At the ωB97X-D3(BJ) level, gaseous GaOCl (name: chlorooxogallium) shows a Ga-O distance of 1.641 Å, a Ga-Cl distance of 2.075 Å and a Cl-Ga-O angle of 180 degrees.
At the r2SCAN-D4/SMD//B3LYP-D4 with no outer waters level, the aqueous conversion of [Cd(C3H4N2)(H2O)5]²⁺ (octahedral, singlet, ligand bound by 1 ring N, protonated at ring N) to [Cd(C3H4N2)(H2O)4]²⁺ (trigonal bipyramidal, singlet, ligand bound by 1 ring N, protonated at ring N) (balanced by liquid water; ligand, in any protonation state: pyrazole) (remark: not checked against measurements) shows a standard Gibbs energy change at 25 °C of 11.3 kJ/mol.
At the r²SCAN level, the H–O complex (H_i–O_i) in baddeleyite-type HfO2 (lowest-energy configuration for each charge state) (remark: not checked against measurements) shows a lowest principal value of the elastic dipole (positive if it expands the crystal) (charge +1, Fermi level at the valence band top) of 1.3 eV, a middle principal value of the elastic dipole (positive if it expands the crystal) (charge +1, Fermi level at the valence band top) of 4.5 eV and a highest principal value of the elastic dipole (positive if it expands the crystal) (charge +1, Fermi level at the valence band top) of 9.2 eV.
According to HSE06 on r2SCAN geometries, an O atom (bonded to 3 In and 1 Zn; 3.13 Å from the defect) at interstitial H (charge +1; as a hydroxyl; nearest metals In at 2.6 Å, In at 2.6 Å, In at 3.0 Å, In at 3.1 Å and In at 3.2 Å) in amorphous 10:1:1 indium-gallium-zinc oxide (remark: such values missed their lab check; a learned potential made the glass; includes a lasting rearrangement of the glass) has a quadrupole coupling C_Q of ¹⁷O of 2.31 MHz.
At the PBEsol level, polar orthorhombic (Pca21) ZrO2 with In on 3.12% of the cation sites and Ta on 3.12% of the cation sites (stress-free, one quasi-random Zr30InTaO64 cell) (remark: not checked against measurements) shows a Hill bulk modulus of 204 GPa and a Hill shear modulus of 102 GPa.
According to r2SCAN+rVV10, one Kr atom in amorphous phase of Al2O3 (one amorphous cell, at its Al5O5 ring bottleneck, nearest atom 1.56 Å from the center in the gas-free matrix, minimum penetrant–matrix distance Kr–O 2.46 Å) (remark: not checked against measurements; a learned potential made the glass; bonds of the glass change; one of the path's saddles is unconfirmed, so the barrier may be too low; a lower path may be missing; the top is approximate, as no saddle converged) has a barrier to permeation (highest point of the easiest path through the glass, relative to the free gas) of 6.41 eV, a barrier to diffusion (highest point of the easiest path through the glass, relative to the lowest site) of 5.15 eV and a zero-point correction to the barrier to permeation of 0.03 eV.
According to LDA, antipolar orthorhombic (Pbca) ZrO2 with Y on 6.25% of the cation sites, compensating vacancies on 1.56% of the O sites and uncompensated vacancies on 3.12% of the O sites (stress-free, one quasi-random Zr30Y2O61 cell) (remark: not checked against measurements) has a shortest edge of the pseudocubic cell of 5.000 Å, a middle edge of the pseudocubic cell of 5.042 Å and a longest edge of the pseudocubic cell of 5.207 Å.
According to transition-state theory on rev-vdW-DF2//r2SCAN+rVV10, the reaction Hf(MeCp)2Me(OMe) → Hf(MeCp)2(OMe)* + Me* (Hf(MeCp)2Me(OMe) = methoxo(methyl)bis(methylcyclopentadienyl)hafnium) at a full inhibitor layer of butanal (bound by butanal → C4H7O* + ½ H2; 4.0 per nm²) on bare W(110) surface (in-plane cell area 1.48 nm², pressure of the gas 10 Pa) (remark: not checked against measurements; an unconfirmed saddle; the product can fall back, so it assumes a further step that takes 1 s; with estimated vibrations) has a log10 of the net rate per site in s⁻¹, ignoring competing reactions (150 °C) of -32.3, a log10 of the net rate per site in s⁻¹, ignoring competing reactions (250 °C) of -29.4 and a log10 of the net rate per site in s⁻¹, ignoring competing reactions (350 °C) of -27.5.
According to r²SCAN, near-interface oxygen vacancy in a-Al2O3/a-SiO2 (1.2 Å into the amorphous Al2O3 from interface 1, total charge 0, reaction: the O vacancy + H2 → 2 H on its cations) (remark: one path at one site in one model; only H's modes are counted; not checked against measurements) has a zero-point correction to the forward barrier (with hydrogen) of -0.074 eV, a zero-point correction to the forward barrier (with deuterium) of -0.052 eV, a zero-point correction to the reverse barrier (with hydrogen) of -0.066 eV, a zero-point correction to the reverse barrier (with deuterium) of -0.047 eV, a zero-point correction to the reaction energy (with hydrogen) of -0.008 eV and a zero-point correction to the reaction energy (with deuterium) of -0.005 eV.
At the HSE06 level, an O vacancy near the interface of amorphous HfO2 on amorphous In2O3 (0.5 Å into the amorphous In2O3 from interface 2, at a site bonded to 1 Hf + 2 In) (remark: one site in one model; this method missed its lab check) shows an isotropic In-115 hyperfine coupling of the atom with the most spin (charge state +1) of 7084.9 MHz.
According to PBE0-D3(BJ), the gas-phase reaction NiCp2 + HF → NiCpF + CpH (remark: not checked against measurements) has a reaction enthalpy at 298 K of 61.0 kJ/mol and a reaction entropy at 298 K and 1 bar of 42 J/(mol K).
According to rev-vdW-DF2 + harmonic transition-state theory, outward diffusion of C at the Ru(10-10) surface (1.4 C atoms/nm², from its most stable site up to 2.15 Å deep to that on the surface) (remark: a lower route may have been missed) has a log10 of the rate constant in s⁻¹ (200 °C) of 10.8, a log10 of the rate constant in s⁻¹ (300 °C) of 11.2 and a log10 of the rate constant in s⁻¹ (400 °C) of 11.4.
According to one-shot HSE06 on r2SCAN+rVV10 orbitals and geometries, a free-standing (110) film of 4 cation layers cut from rutile (P42/mnm) GeO2 (2×1 cell, with 1 H2O taken up on each face per 36 Å² cell) (remark: not checked against measurements; sensitive to the arrangement of H; the k-mesh can miss a band edge) has an ionisation energy (mean of both faces) of 8.17 eV, an electron affinity (mean of both faces) of 4.43 eV and a calculated band gap (counting any surface states) of 3.74 eV.
According to RPBE-D3//r2SCAN+rVV10, EtSH adsorbed on bare Si(100), with buckled dimers (p(2×2)) (coverage 0.85 per nm², reacted: split into C2H5S (on Si) and H (on Si), 1 S-H bond opened) (remark: the same calculation in r2SCAN+rVV10 missed its lab check; other products may be lower) has a reactive adsorption energy from the gas (negative if exothermic) of -2.39 eV.
According to r2SCAN+rVV10, the Ti interstitial (Ti_i) in ordered InAs0.25P0.75 in P-43m (ordered alloy) (remark: the spin is unsure; a lower state may be missing) has a unpaired electrons (charge +4) of 0.0, a unpaired electrons (charge +3) of 1, a unpaired electrons (charge +2) of 2, a unpaired electrons (charge +1) of 3, a local moment on the Ti atom (charge +3, in its PAW sphere) of 0.71 μB and a local moment on the Ti atom (charge +2, in its PAW sphere) of 1.25 μB.
At the rev-vdW-DF2 level, solid Cu2(iPr-guan)2 (crystal of discrete molecules, C2221, 2 f.u. per primitive cell) shows a mean Cu-N bond length of 1.873 Å, a mean bridged Cu-Cu distance of 2.423 Å, a shortest intermolecular C-H contact of 2.57 Å, a shortest intermolecular H-H contact of 2.08 Å, a shortest intermolecular C-C contact of 3.50 Å and a shortest intermolecular Cu-C contact of 4.03 Å.